Computed values

[r²SCAN] Ga6Ir4Ba (No. 187): states at Fermi level with spin-orbit coupling = 0.38 per eV per atom
[r²SCAN] MnCuTe3 (No. 2): states at Fermi level with spin-orbit coupling = 0.54 per eV per atom